{"formula": "orthorhombic Cu₂GeSe₃", "case": "electron carriers", "xc": "r²SCAN + SOC", "remark": "The undoped crystal's own electrons and holes change the coefficient by 10 μV/K or more up to 10²⁰ per cm³ at 300 K, up to 10²⁰ at 600 K and up to 10²¹ at 900 K, and the second set's often at heavier doping and lower temperature too. Those values, of which some even have their sign reversed, hang on the overlap, and on giving electrons and holes the same relaxation time. r2SCAN can close a real gap", "highest power factor over relaxation time (300 K) [×10¹⁰ W/(m K² s)]": 4.5, "highest power factor over relaxation time (600 K) [×10¹⁰ W/(m K² s)]": 11, "highest power factor over relaxation time (900 K) [×10¹⁰ W/(m K² s)]": 15}
{"formula": "trigonal HgSeSn", "sg": "P3m1", "case": "hole transport", "xc": "HSE06 + SOC", "highest power factor over relaxation time (300 K) [×10¹⁰ W/(m K² s)]": 5.9, "highest power factor over relaxation time (600 K) [×10¹⁰ W/(m K² s)]": 16, "highest power factor over relaxation time (900 K) [×10¹⁰ W/(m K² s)]": 25}